Formula & Space group & Case & Theory & Remark & Result \\
\hline
carbon-doped polar orthorhombic Hf$_{0.5}$Zr$_{0.5}$O$_2$ (space group Pca2_1), C on 1.56% of anion sites, compensating V_O on 1.56% of O sites & - & cell and ions relaxed to zero stress, single Hf$_{16}$Zr$_{16}$CO$_{62}$ SQS cell & HSE06 & not checked against measurements & Hill bulk modulus 217 GPa; Hill shear modulus 106 GPa \\
hydroxylated m-HfO$_2$(001) with 7.6 bridging OH/nm² & - & band of the O-H stretch of hydrogen-bonded OH bonded to two Hf (one mode per cell) at the reacting site before the step O-H* + O-MoO2Cl* → (O)2MoO2* + HCl (earlier: MoO2Cl2 binds at O-H and loses Cl as HCl), 1.1 nm² supercell & PBEsol & not checked against measurements; rough, from few k-points & infrared intensity (per cell, summed over both in-plane directions) 3300 km/mol \\
O vacancy near the interface of monoclinic ZrO$_2$(001) on amorphous SiO$_2$ & - & 6.2 Å into the amorphous SiO2 from interface 2, at a site bonded to 2 Si, Fermi level at the VBM of monoclinic ZrO2, against O2 molecules & HSE06 & one site in one model; not checked against measurements & formation energy (charge 0) 5.59 eV \\
tetragonal ordered Mg$_{0.5}$Zn$_{0.5}$Se & P$\bar{4}$m2 & Si$_\text{i}$, alloy with an ordered atomic arrangement & DD-RSH-CAM & a lower state may be missing; this method missed its lab check & transition level above valence band (0/-2) 3.38 eV; transition level below conduction band (0/-2) 0.37 eV \\
dissociative electron attachment to Pt(NH$_2$)(acetylacetonate) in the gas phase, giving Pt(NH$_2$) + the acetylacetonate anion & - & acac: acetylacetonato & ωB97M-V//ωB97X-D3(BJ) & not checked against measurements & thermochemical threshold energy at 0 K 0.79 eV \\
sulfur segregated at the Ru(0001)∥Si-terminated 3C-SiC(111) coincidence interface & - & solute on the most open Ru site, one per 0.76 nm², 4:3 cell match, 30° rotation, SiC strain 1.4% and 1.4% & r2SCAN & not checked against measurements; an idealized interface, with no sites tried inside the SiC & segregation energy from a substitutional site in bulk Ru (negative if bound) -1.30 eV \\
interstitial C atom beneath the Ru(10$\bar{1}$1) surface & - & 1.5 C atoms/nm², lowest-energy site 2.15–4.3 Å below the surface & BEEF-vdW on rescaled rev-vdW-DF2 geometries & the same calculation in rev-vdW-DF2 missed its lab check on pure metals & absorption energy (C taken from gaseous CH4 minus 2 H2, negative if exothermic) 2.62 eV; energy relative to C on the surface 1.92 eV \\
single silicon atom on an unsupported h-BN monolayer missing one boron atom & - & TS geometry for crossing the membrane & rev-vdW-DF2 on r²SCAN+rVV10 geometries & - & net spin moment 1 μB \\
gaseous GeCpCl3 & - & name: trichloro(cyclopentadienyl)germane & binary-encounter-Bethe (BEB) theory on G0W0 levels//ωB97X-D3(BJ) & not checked against measurements & total electron-impact ionization cross section at 70 eV 24.8 Å²; total electron-impact ionization cross section at 100 eV 23.8 Å²; total electron-impact ionization cross section at 200 eV 18.4 Å²; total electron-impact ionization cross section at 500 eV 10.6 Å²; total electron-impact ionization cross section at 1000 eV 6.34 Å² \\
hydroxylated (0001) surface of α-Al$_2$O$_3$ with a bridging OH density of 15.3 nm⁻² & - & Al atom (bonded to 3 O and Al of the surface) of the adsorbed product of the step O-H* + (O)2AlEt* → (O)3Al* + C2H6 (earlier: AlEt3 monomer binds at O-H and loses Et as C2H6, then the grafted group loses Et as C2H6 to another O-H), θ = 0.73 nm⁻² & r²SCAN ΔSCF on r²SCAN+rVV10 geometries & not checked against measurements; the product may have lower forms & core-level Al 2p3/2 binding-energy shift (relative to Al bonded to 3 C in gaseous AlEt3) -1.47 eV; initial-state part of the Al 2p3/2 shift (relative to Al bonded to 3 C in gaseous AlEt3) -0.75 eV; final-state (screening) part of the Al 2p3/2 shift (relative to Al bonded to 3 C in gaseous AlEt3) -0.72 eV \\
amorphous In-Zn oxide (In:Zn = 1:5) & - & Zn atom (bonded to 4 O; to 5 O without the defect; 2.55 Å from the defect) at interstitial H (charge -1; as a hydroxyl; nearest metals Zn at 2.5 Å, Zn at 2.5 Å, Zn at 2.6 Å, Zn at 2.7 Å and In at 2.9 Å) & r2SCAN & not checked against measurements; a learned potential made the glass; it may ionize in a larger cell; metals trap two of the electrons, and in HSE06 such forms are almost never as stable as charge +1; includes a lasting rearrangement of the glass; without the cell's charged background, about 0.2 eV higher per unit of positive charge; with the core hole its sign may differ & initial-state Zn 1s binding-energy shift (relative to its element's mean in the defect-free film) 0.79 eV; initial-state Zn 1s binding-energy shift (relative to the same atom without the defect) 0.51 eV \\
elementary step Al(C$_2$H$_5$)$_3$* → Al(C$_2$H$_5$)$_2$* + C$_2$H$_5$* over the Al termination of Al$_3$Ta(110) in the presence of preadsorbed iodine (5.0 atoms/nm²) & - & 1.4 nm² surface supercell & r²SCAN+rVV10//rev-vdW-DF2 & the same calculation in rev-vdW-DF2 missed its lab check on clean surfaces' barriers; the saddle has no imaginary mode on a rigid slab; any barrier to entering the layer is left out & energy of the transition state relative to the gas-phase reactant -0.61 eV \\
short-circuited TiN(111)/wz-Al$_{0.67}$Sc$_{0.33}$N(0001)/TiN(111) heterostructure with each electrode terminated by its Ti plane & - & 8 cation planes thick, ordered alloy with zigzag chains of the rarer cation, rock-salt TiN strained to fit the film, abrupt single-domain model, polarized from bottom to top, with one N moved from the film's outermost layer into the electrode at the top interface, one per 55 Å², neutral cell, planes counted from the interface that the polarization points away from & r²SCAN+rVV10 & not checked against measurements; the electrode is strained by up to 5.6% & mean cation Bader charge in cation plane 7 2.21 e; mean cation Bader charge in cation plane 8 1.39 e \\
In-Ga-O in the amorphous phase (In:Ga at. ratio 1:2) & - & Ga atom (neighbours O at 1.80, 1.81, 1.83 and 1.93 Å; nearest metal Ga at 2.82 Å; 2.68 Å from the defect) at an O vacancy (charge +2; the missing O was bonded to 2 Ga; nearest metals Ga at 1.9 Å, Ga at 2.7 Å, Ga at 2.8 Å, In at 2.8 Å and Ga at 3.1 Å) & LAK ΔSCF on r²SCAN geometries & not checked against measurements; a learned potential made the glass; without the cell's charged background, about 0.2 eV higher per unit of positive charge & core-level Ga 2p binding-energy shift (relative to its element's mean in the defect-free film) -0.02 eV \\
amorphous InGaZnO_x (In/Ga/Zn molar ratio 3/2/1) & - & Ga atom (neighbours O at 1.79, 1.80, 1.83 and 1.95 Å; nearest metal In at 3.02 Å; 2.36 Å from the defect) at interstitial H (charge +1; as a hydroxyl; nearest metals Ga at 2.4 Å, In at 2.5 Å, In at 2.8 Å, In at 2.9 Å and In at 3.0 Å) & LAK on r²SCAN geometries & such values missed their lab check; a learned potential made the glass & quadrupole coupling C_Q of ⁷¹Ga 27.3 MHz; field-gradient asymmetry η 0.52 \\
a single Ti adatom on Al(111) under 3% of biaxial tension & - & - & transition-state theory on r²SCAN+rVV10 & not checked against measurements; the prefactor is assumed, and may be tenfold off & rate per path of exchange with a surface atom (25 °C) 3700 s⁻¹; rate per path of exchange with a surface atom (100 °C) 230000 s⁻¹; rate per path of exchange with a surface atom (250 °C) 2.7e+07 s⁻¹; rate per path of exchange with a surface atom (400 °C) 3.7e+08 s⁻¹ \\